crystal & symmetry & system & theory & remark & result & lab value \\
\hline
CsHoTe$_{2}$ & #166 & (0001) surface plane & r2SCAN+rVV10 & may be polar & surface energy 0.96 J/m2 & - \\
layered LiRhO$_{2}$ & - & - & r2SCAN+rVV10 & - & shear modulus 61 GPa; Young's modulus 159 GPa & - \\
Gd2W3O12 & Pbcn & - & DFT (r2SCAN) & - & shear modulus 15 GPa; Young's modulus 40 GPa & - \\
HfZnAl & #65 & (010) surface plane & DFT (r2SCAN) & - & surface energy 1.87 J/m2 & - \\
FeSb2 & Pnnm & - & r2SCAN+rVV10 & - & energy of formation 0.06 eV/atom & formation enthalpy -15.1 kJ/mol, or -0.0522 eV/atom (298 K) \\
La$_{11}$Au$_{12}$GaBi$_{16}$ & #3 & - & HSEsol & - & energy of formation -0.87 eV/atom & - \\
Hf$_{3}$MnN & #63 & - & DFT (r2SCAN) & - & largest atomic moment 3.44 μB; magnetisation 0.00 T; size of the spin polarisation at Fermi level 0.00 %; lead of parallel spins over the best other order -55 meV per magnetic atom & - \\
Sr$_{3}$Ga$_{2}$O$_{6}$ & #148 & - & hybrid DFT (HSE06) & - & computed least direct gap 4.48 eV; computed band gap with spin-orbit coupling 4.46 eV & - \\
PtAgBi$_{2}$ & #164 & (0001) surface plane & DFT (r2SCAN) & - & work function 3.93 eV & - \\
CeB$_{6}$ & #221 & - & DFT (r2SCAN) & the magnetic order is undecided & net moment 0.00 μB/atom & - \\
TbPd5Sn & P4/mmm & - & DFT (r2SCAN) & - & bulk modulus 136 GPa & - \\
SrAgSn$_{3}$ & #107 & - & r2SCAN+rVV10 & - & energy of formation -0.35 eV/atom & - \\
TiTaRe$_{2}$ & #225 & - & r2SCAN+rVV10 & - & computed band gap 0.00 eV & - \\
Ag2In2SiS6 & Cc & - & DFT (r2SCAN) & - & shear modulus 18 GPa; Young's modulus 46 GPa & - \\
Pt2CdSb & Pbcm & (010) surface & r2SCAN+rVV10 & - & work function 4.54 eV & - \\
InGaAsP & R3m & (11-20) surface & DFT (r2SCAN) & - & ionization energy 5.29 eV & - \\